Simulation summary

Within DFT (r2SCAN), K₂Np₂O₇Sr (I4/mmm) is found to have an in-plane (ab) hole effective mass of 1.9 m0.